pristine cobalt (0001) substrate, surface Co atom (bonded to 9 Co, and to Ga of the adsorbate; level with the adsorbate-free surface's top heavy atom; one of 2 alike) beside intact adsorbed GaMe3, adsorbed at an areal density of 1.19/nm² / PBEsol ΔSCF on r²SCAN+rVV10 geometries (remark: its lab check passed, but had no case like this; its calibration, in a metal, may not carry over; at best metastable, as a reacted form is lower; about the mean of a spin-split line) / E_B(Co 2p3/2) (E_F = 0, calibrated to one experimental line) 778.20 eV
Ge3≡Ge• dangling bond near the SiO2/Ge(001) interface, 0.7 Å into the Ge from interface 1, total charge 0, reaction: Ge• + NH3 → Ge-NH2 + H / r²SCAN+rVV10 (remark: one path at one site in one model; the released atom ends up bonded, not free; the bonds that change differ from those named; the end differs between HSE06 and r2SCAN; not checked against measurements) / E_a,rev 0.92 eV
O vacancy with 2 N replacing 2 neighboring O near the a-SiO2/a-InGaZnO4 interface (model 2), 1.3 Å deep in a-InGaZnO4, measured from interface 2 / r²SCAN (remark: one site in one model; a metastable level in HSE06; the glass itself may hold the carrier; a nearby site is lower; a lower state of another sort isn't counted; the defect moves or rebonds away from this site; includes a wider rearrangement of the stack; an unsure charge correction; a broken-symmetry spin state; the same calculation in HSE06 missed its lab check) / +5/+4 trap level above the valence band edge of amorphous InGaZnO4 1.17 eV / +4/+3 trap level above the valence band edge of amorphous InGaZnO4 1.08 eV
reconstructed OH-terminated amorphous Al2O3 surface with 0.9 HCl/nm² added, recoil ejection of AlCl from the surface, kick along the outward normal to the group fragment of 1 Al and 1 Cl as a whole, which has 4 Al-O bonds to the surface and whose Al lies 2.50 Å below the highest atom, 1.11 nm² cell at 0 K, one trajectory after a recoil of 20.39 eV / r²SCAN molecular dynamics (remark: a learned potential made the glass) / force pulling the fragment of 1 Al and 1 Cl back (at 65.42 fs) 0.93 eV/Å / force pulling the fragment of 1 Al and 1 Cl back (at 80.42 fs) 0.76 eV/Å / force pulling the fragment of 1 Al and 1 Cl back (at 93.92 fs) 0.62 eV/Å
bixbyite In2O3 (Ia-3), Mn on In's site, on the In site with 6 O neighbours at a mean 2.18 Å, net spin 3 μB at charge +1 and 4 μB at charge 0, in a metastable form at charge 0 / HISS (remark: this method missed its lab check) / donor level (1+/0) above E_v 1.96 eV / donor ionization energy (1+/0) 1.59 eV
divanadium nitride (P-31m), Mn_{V} / PBEsol on r²SCAN geometries (remark: not checked against measurements) / dissolution energy of Mn with elemental bulk Mn and V as reference states 1.26 eV
bare amorphous InGaZnO4 plus 1.7 HBr/nm², recoil ejection of Br from the surface, Br knocked outward at 0° to the surface normal, starting 0.52 Å below the highest atom, 1 Br-Ga bond to the substrate, 1.16 nm² supercell at 0 K / HSE06 on r²SCAN geometries (remark: not checked against measurements; a learned potential made the glass) / neutral Br removal energy at frozen geometry 3.92 eV
TiAl3 (I4/mmm), (001) surface, D022 structure, 17.1 Å slab, relaxed in the 1×1 cell, cut between atomic planes 2.14 Å apart, with Al outermost on one side and Ti and Al on the other, on the side cut with Al outermost, for the Ti atom 1.98 Å below the outermost atom / r²SCAN (remark: r2SCAN probably overstates the clean faces' magnetism) / outward displacement from the ideal bulk position 0.01 angstrom / in-plane displacement from the bulk position 0.00 angstrom / partial charge from Bader analysis 0.82 e / minimum Ti-Al distance 2.704 angstrom / local magnetic moment 0.01 μ_B
CH3CH(CH3)NCHCHNC(CH2)CH3(a) → CH3C(CH2)NCHCHNC(CH3)CH3(a) + H(a) on the Al-terminated (100) face of NiAl / optB88-vdW//rev-vdW-DF2 (remark: not checked against measurements) / reaction energy with each species adsorbed separately -0.32 eV
MgO (Fm-3m), Na on Mg's site next to a vacancy of Mg, charge 0, spin 3/2, about Cs symmetry, nucleus: Na with 6 O at 2.21 to 2.25 Å, part of the defect, 2.25 Å from the atom with the most spin / r²SCAN on HSE06 geometries (remark: the isotropic part lacks core polarization) / isotropic hyperfine constant A_iso of ²³Na -2.59 MHz / anisotropic ²³Na hyperfine constant b (A∥ = a + 2b) -0.37 MHz
amorphous In-Ga oxide (In:Ga = 1:5), Ga atom (bonded to 4 O; to 5 O without the defect; 2.05 Å from the defect) at an O vacancy (charge 0; the missing O was bonded to 3 Ga; nearest metals Ga at 1.5 Å, Ga at 1.6 Å, Ga at 2.1 Å, Ga at 3.3 Å and Ga at 3.4 Å) / r²SCAN (remark: such values missed their lab check; a learned potential made the glass; the sign means little, as η is near 1) / ⁷¹Ga quadrupolar coupling constant C_Q 20.4 MHz / asymmetry η_Q of the quadrupole coupling tensor 0.97
antipolar orthorhombic (Pbca) ZrO2 co-doped with 6.25 cat.% La and 6.25 cat.% Nb, in-plane lattice fixed to the polar phase's (001) plane at -2% biaxial strain, most stable orientation of this phase, one Zr28La2Nb2O64 special quasirandom structure / PBEsol (remark: not checked against measurements) / pseudocubic short-axis length 4.985 angstrom / length of the middle pseudocubic axis 5.172 angstrom / long-axis lattice parameter of the pseudocubic cell 5.270 angstrom
SiO2(101) (α-cristobalite) with 4.9 F nm⁻², etch step (*O)2SiF2 + Cl(g) → (*O)SiClF2 + *O• (Cl• breaking the Si-O back bond, from the Si side; once the site has reacted with 1 HF), 1.63 nm² surface cell / HSE06-D3(BJ)//r²SCAN+rVV10 with a CCSD(T) cluster correction (remark: this method missed its lab check on barriers; semilocal DFT tends to lower or remove radicals' barriers) / activation energy E_a, referenced to the adsorbed state 2.06 eV / reverse reaction barrier 0.70 eV / overall energy barrier (largest energy rise from any state to any later state) 2.06 eV
bare Ge(100) p(2×2) surface with tilted dimers, C atom (bonded to H and 2 C; C-C 1.38 to 1.48 Å) of intact adsorbed Pt(MeCp)Me3, adsorbed at an areal density of 0.78/nm² / PBEsol ΔSCF on r²SCAN+rVV10 geometries (remark: not checked against measurements; partly dissociated, with a bond stretched by over 18%; at best metastable, as a reacted form is lower; less sure, as electrons probably drifted into a level that the hole pulls down) / core-level C 1s binding-energy shift (relative to C bonded to H, 2 C and Pt in gaseous Pt(MeCp)Me3, 1.41, 1.43 and 2.33 Å from its heavy neighbours) -1.12 eV
bare β-Ga2O3(010), band of the antisymmetric C-H stretch of CH3 bonded to Si (4 modes per cell) at the reacting site after the step SiMe3(NMe2) → SiMe3* + NMe2*, 1.4 nm² cell / PBEsol (remark: the product may have lower forms) / mean bond distance of the stretching bonds 1.104 angstrom
4H-SiC(0001), with one H on each top Si atom, etch step (*C)3Si• + FNO(g) → (*C)3SiF + NO(g) (the dangling bond taking F from FNO), 0.98 nm² cell / r²SCAN+rVV10 (remark: on the hexagonally stacked one of this polytype's two terraces) / new Si-F bond length in the product 1.61 angstrom
titanium disilicide (Fddd), diffusion of interstitial Cr, lattice parameters a < b < c / RPBE on r²SCAN geometries (remark: not checked against measurements; a lower path may be missing) / energy barrier for migration parallel to [1-10] 0.49 eV / migration energy for three-dimensional diffusion 0.58 eV / formation energy of the highest transition state for Cr migration, referenced to bulk Cr 3.17 eV
Ir (Fm-3m), step along [1-12] on the (110) surface, unreconstructed, one layer high, from the vicinal (7 5 -1) surface with terraces 6.6 Å wide / LDA on rescaled PBEsol geometries (remark: rough, as it depends on the slab's thickness; such dipoles came out smaller than the few measured ones) / step-edge dipole p_step per unit cell along the step (positive if the work function drops) -0.012 D
CH2-bridged OSG (SiCOH) with CH2 at 25% of the bridging sites (modeled as Si32C16O48H32), reaction Si-C + H2S → Si-SH + H-C of one molecule with one Si-C bond, at one 1.9 Å bond picked for a low product, with the attacked Si bonded to 1 O and 3 C, and the leaving C to 2 H and 2 Si at angles of 108°, 109° and 117° to the bond, with the molecule beside it, before it reacts / r²SCAN+rVV10 (remark: the glass is a bond-switching model) / r(Si_attacked–C_leaving) 1.89 angstrom / interatomic distance from the attacked Si center to the S of the reacting molecule 4.92 angstrom / distance d(S–H) between the molecule's S and the H being transferred 1.34 angstrom / interatomic distance between the departing C and the migrating H 5.42 angstrom
pristine palladium (111) substrate, C atom (bonded to O and 2 C, and to Pd of the surface; C-O 1.34 Å, C-C 1.43 to 1.49 Å, C-surface Pd 2.23 Å) of intact adsorbed acetylacetone (enol), adsorbed at an areal density of 0.95/nm² / RPBE ΔSCF on r²SCAN+rVV10 geometries (remark: its lab check passed, but had no case like this) / E_B(C 1s) (E_F = 0, calibrated to one experimental line) 285.75 eV
unsupported (-111) nanosheet comprising 6 cationic layers of m-ZrO2 (P21/c), clean film with 2 In on the Zr sublattice and 1 O vacancy per cell (A = 44 Å²), In in the second-outermost cation layer / PBEsol on r²SCAN+rVV10 geometries (remark: not checked against measurements; includes a move of the O vacancy to the surface) / E_sol per In (bixbyite In2O3 → monoclinic ZrO2) 0.719 eV per In / dopant-induced shift in the vacuum-level step ΔE_vac (dopant side minus far side) -0.67 eV
TS2 of the HF2⁻-mediated Si-Si bond cleavage in water for the silicon model cluster Si(OH)3-SiF3, 3 further explicit waters, etchant at 1 mol/L, associative path; at this point: Si-Si breaks / ωB97M-V/SMD//B3LYP-D4 / Si-Si Wiberg bond order (bond to the leaving group) 0.40 / IAO partial charge of the central Si 1.80 e / IAO charge q(Si) of the leaving atom 1.18 e
O vacancy with added 2 F near the interface of SiO2 on the polar faces of 4H-SiC, 0.7 Å into the amorphous SiO2 from interface 2, the C face (000-1) of 4H-SiC against SiO2 / HISS (remark: one site in one model; not checked against measurements) / energy released on binding 2 free F atoms at constant charge 0 8.72 eV / binding energy (positive if bound) relative to 2 free F atoms (Fermi level at the VBM of 4H-SiC) 8.72 eV / binding energy (positive if bound) relative to 2 free F atoms (Fermi level at mid-gap of 4H-SiC) 8.72 eV
monoclinic hafnium oxide, (S_{O} + S_{O}) complex, charge +1, spin 1/2, on the O site with 3 Hf at a mean 2.08 Å and the O site with 3 Hf at a mean 2.08 Å, about C1 symmetry, nucleus: O with 4 Hf at 2.17 to 2.24 Å, 2.78 Å from the atom with the most spin / DD-PBE0 on HSE06 geometries (remark: this charge is never the stable one) / ¹⁷O A_iso -18.6 MHz / ¹⁷O dipolar hyperfine coupling T (A∥ = a_iso + 2T) -5.17 MHz / net spin within the atom's Voronoi cell 0.036 electrons
wurtzite AlN with Mg on 8.33% of the cation sites and Si on 8.33% of the cation sites, (0001) film at -1% biaxial strain, one quasi-random Al40Mg4Si4N48 cell, lowest unconstrained path found for polarization reversal in 48 formula units / PBEsol (remark: not checked against measurements) / polarisation switching barrier 84.9 meV per formula unit
amorphous indium gallium zinc oxide with an atomic ratio of In:Ga:Zn = 1:3:6, Ga atom (bonded to 4 O at 1.84 to 1.88 Å), no defects, quench #6 / LAK on r²SCAN geometries (remark: such values missed their lab check; a learned potential made the glass; the sign means little, as η is near 1) / ⁷¹Ga quadrupolar coupling constant C_Q 14.0 MHz
a bilayer of MoSiGeN4 (N-Ge-N-Mo-N-Si-N from the bottom) on MoSiGeN4 (N-Si-N-Mo-N-Ge-N from the bottom) in AbBcBbA AbBcBbA stacking, sites lettered from the bottom, anions in capitals / rev-vdW-DF2 (remark: not checked against measurements) / energy relative to AbBcBbA BcCaCcB stacking 57.43 meV per unit cell / vertical separation between the closest atomic planes of neighboring layers 3.408 angstrom
bare W(110), Zr atom (bonded to 4 N) of intact adsorbed Zr(NMe2)4, coverage 0.88 per nm² / r²SCAN ΔSCF on r²SCAN+rVV10 geometries (remark: not checked against measurements; at best metastable, as a reacted form is lower; less sure for a transition metal in a compound) / core-level Zr 3d5/2 binding-energy shift (relative to Zr bonded to 4 N in gaseous Zr(NMe2)4, after adding the adsorbate-free surface's work function) -0.55 eV / initial-state part of the Zr 3d5/2 shift (relative to Zr bonded to 4 N in gaseous Zr(NMe2)4, after adding the adsorbate-free surface's work function) 2.06 eV / final-state (screening) part of the Zr 3d5/2 shift (relative to Zr bonded to 4 N in gaseous Zr(NMe2)4, after adding the adsorbate-free surface's work function) -2.61 eV
zinc-blende GeSi (F-43m), Rh on Si's site, ordered model, neutral, 1 unpaired electron, 1e20 defects/cm³ / r²SCAN + T-matrix and Boltzmann transport (remark: this method missed its lab check; leaves out scattering by the defect's spin or reorientation; rough, as its electronic state depends on the k-points; the real, disordered material conducts heat much less well) / mean rate of pure mass-difference scattering of phonons by defects at 0.5 THz 0.011 ns⁻¹ / mean rate of pure mass-difference scattering of phonons by defects at 1 THz 0.20 ns⁻¹ / mean rate of pure mass-difference scattering of phonons by defects at 1.5 THz 1.5 ns⁻¹ / mean rate of pure mass-difference scattering of phonons by defects at 2 THz 9.8 ns⁻¹ / mean rate of pure mass-difference scattering of phonons by defects at 3 THz 45 ns⁻¹ / mean rate of pure mass-difference scattering of phonons by defects at 4 THz 21 ns⁻¹
Si-O bond cleavage in Si(OH)3-OH by H3PO4 in aqueous solution, 2 additional explicit water molecules, 1 M etchant, associative mechanism / DLPNO-CCSD(T)/CBS//B3LYP-D4 plus ωB97M-V/SMD solvation (remark: this method missed its lab check) / Gibbs energy change ΔG for forming the prereaction complex from the separated reactants at 25 °C 17.9 kJ mol⁻¹ / ΔG_TS1 relative to the sum of the isolated reactants (Si–O bond making, T = 25 °C) 49.6 kJ mol⁻¹ / free-energy difference at 25 °C (first intermediate, an adduct, minus separated reactants) 47.2 kJ mol⁻¹ / G_rel of the 2nd TS (H transfer, 25 °C, reference: reactants at infinite separation) 61.4 kJ mol⁻¹ / relative Gibbs energy of the adduct INT2 (25 °C, separated reactants as zero) 42.6 kJ mol⁻¹ / Gibbs free energy change from the isolated reactants to transition state 3 (silicon–oxygen bond scission) at 25 °C 44.4 kJ mol⁻¹
F_O defect in a-In-Ga-Zn-O with a cation ratio of In:Ga:Zn = 5:1:6, nearest neighbors of the original O atom: Zn (2.02 Å), In (2.14 Å), Zn (2.24 Å), In (2.36 Å) / HSE06 (relaxed in HSE06) (remark: a learned potential made the glass; not checked against measurements; one site in one model) / Fermi level, counted upwards from the conduction band minimum, at which the ion takes two electrons and parts into a neutral O vacancy and a distant ion (charge +1) 0.64 eV
HF-mediated In–N bond scission in the InN model cluster In(OH)2(H2O)-NHIn(OH)2(H2O) in water, 3 additional explicit water molecules, 1 M etchant, pathway in which the metal first binds the incoming group / PBE0-D3(BJ)/SMD//B3LYP-D4 (remark: this method missed its lab check; includes the metal's uptake of water; the metal may hold too few waters; forms with a further bridge, which can be much lower, were left out) / G_rel of transition state 2 (H transfer and In–N bond rupture, 25 °C, zero at the isolated reactants) -0.1 kJ mol⁻¹ / Gibbs free energy of the product complex relative to the separated reactants at 25 °C -64.2 kJ mol⁻¹